Calculated properties

We ran r2SCAN+rVV10 on the etch step (*O)SiF3 + MeOH(g) → *OH + SiF3(OCH3)(g) (MeOH breaking the last Si-O back bond; once the site has reacted with 2 HF) on hydroxylated α-cristobalite SiO$_2$(101) (4.9 OH/nm², single silanols) (1.63 nm² cell) and found that its highest occupied level of the slab (before the step, relative to vacuum) is -8.26 eV, its lowest unoccupied level of the slab (before the step, relative to vacuum) is -1.62 eV, its highest occupied level of the slab (after the step, with any gaseous product gone, relative to vacuum) is -7.96 eV and its lowest unoccupied level of the slab (after the step, with any gaseous product gone, relative to vacuum) is -1.47 eV.
When Cl-atom loss on electron ionization of gaseous WCl$_5$(NH$_2$) (products: WCl$_4$(NH$_2$)⁺ + Cl + 2 e⁻) is calculated with B2GP-PLYP-D3(BJ)//ωB97X-D3(BJ) (remark: not checked against measurements), the thermochemical threshold energy at 0 K is 10.26 eV.
We ran r2SCAN+rVV10 on a surface Si atom (bonded to Si and 2 Ge, and to O of the adsorbate; 0.1 Å below the adsorbate-free surface's top heavy atom) beside reacted HCOOH (turned into CH3O2 (with H from the slab, on Si)) on hydrogen-passivated Si$_{0.5}$Ge$_{0.5}$(100)-2×1 surface (one H on each dimer atom) (coverage 0.82 per nm²) (remark: one random arrangement of the alloy; other products may be lower) and found that its bond length Si-Si is 2.35 Å, its shortest bond length Si-Ge is 2.40 Å, its longest bond length Si-Ge is 2.47 Å and its bond length Si-O (to the adsorbate) is 1.65 Å.
We ran HISS on a Si dangling bond (backed by two O and one Ge) near the interface of SiO2 on Ge(001) (1.1 Å into the amorphous SiO2 from interface 2) (remark: one site in one model; shallow levels aren't counted) and found that its stable charge across the gap of Ge is 1 e.
When one strontium atom on free-standing graphene with a six-atom hole (one ring) whose 6 rim atoms each carry one hydrogen atom (where it lands) is calculated with r2SCAN+rVV10, the Bader charge of Sr is 1.09 e, the Hirshfeld moment of Sr is 0.43 μB, the net spin moment is 0.01 μB and the shortest Sr-C distance is 2.59 Å.
When an isolated pair of neutral O and Ba atoms (lowest electronic state found, head-on collision, by centre-of-mass energy) is calculated with scalar-relativistic MP2 (remark: not checked against measurements), the distance of closest approach (at 1 eV) is 1.438 Å, the distance of closest approach (at 3 eV) is 1.394 Å, the distance of closest approach (at 10 eV) is 1.288 Å, the distance of closest approach (at 30 eV) is 1.135 Å, the distance of closest approach (at 100 eV) is 0.926 Å and the distance of closest approach (at 300 eV) is 0.704 Å.
When the reaction O-[C6H15Si]* + MoO2Cl2 → O-MoOCl2(O[C6H15Si])* at a full inhibitor layer of butyl(dimethylamino)dimethylsilane (bound by SiMe2(nBu)(NMe2) + H* → SiC6H15* + C2H7N; 2.7 per nm²) on amorphous Al$_2$O$_3$ with 7.2×10¹⁴ OH/cm² (1.11 nm² cell) is calculated with r2SCAN+rVV10 (remark: not checked against measurements; a higher saddle may lie on the way; an unconfirmed saddle; one patch of a glass that a learned potential made; the slab has a lower form), the transition-state energy (relative to the separated reactants) is 0.72 eV and the activation barrier (from the adsorbed state) is 1.20 eV.
When the gas-phase ion-pair formation e⁻ + Te(NH2)(NEtMe) → Te(NEtMe)⁺ + NH2⁻ + e⁻ is calculated with B2GP-PLYP-D3(BJ)//ωB97X-D3(BJ) (remark: not checked against measurements; a ground state's spin is unsure), the thermochemical threshold energy at 0 K is 8.80 eV.